Simulation summary

We ran r2SCAN shifted to the HSE06 gap on PdHfF6 in P-31c and found that its photon energy at which the direct absorption coefficient reaches 1 μm⁻¹ is 4.44 eV, its calculated onset energy in excess of the band gap Eg is 0.00 eV, its photon energy at which the direct absorption coefficient reaches 10 μm⁻¹ is 4.49 eV, its direct absorption coefficient at 589 nm is 0.00 per μm and its ideal solar cell efficiency for a 0.5 μm thick absorber with direct absorption only is 0.0 %. When BaPuO4(OH)·H2O in No. 2 is calculated with r2SCAN+U, the enthalpy of formation is -2.1 eV atom⁻¹. We ran r2SCAN+rVV10 on intermetallic ZnInBi in No. 216 and found that its absorptive part of the interband relative permittivity at 0.5 eV is 448, its absorptive part of the interband relative permittivity at 0.75 eV is 169, its absorptive part of the interband relative permittivity at 1 eV is 77, its absorptive part of the interband relative permittivity at 1.25 eV is 34, its absorptive part of the interband relative permittivity at 1.5 eV is 18 and its absorptive part of the interband relative permittivity at 2 eV is 24. We ran r²SCAN on YTaSi (yttrium tantalum silicide) in No. 139 and found that its modulus of the Y atomic spin moment with SO coupling is 0.18 Bohr magnetons.